Calculations on CaMg2P2O8 (#147) with PBEsol yield a lowest optical phonon at the zone centre (negative if imaginary) of 80.38 cm⁻¹, a mean electronic relative permittivity of 2.519, a mean lattice thermal conductivity at 300 K of 2.409 W/(m K), a lattice thermal conductivity across the c axis at 300 K of 2.456 W/(m K), a lattice thermal conductivity along the c axis at 300 K of 2.315 W/(m K) and a mean lattice thermal conductivity at 300 K with a single isotope of each element of 2.414 W/(m K).